DFT-r2SCAN gives Ti in place of Ru at the Σ = 7 (321) symmetric tilt grain boundary (tilt axis [$\bar{1}$11]) in CsCl-type RuAl (most stable site, solute coverage of 1 atom per 1.00 nm²) a solute-to-nearest-Ru distance for the Ti solute of 2.41 Å, a solute-to-nearest-Al distance for the Ti solute of 2.67 Å, a Q$_{Bader}$(Ti solute) of 1.27 e and a Voronoi volume of the Ti solute of 14.6 Å^3.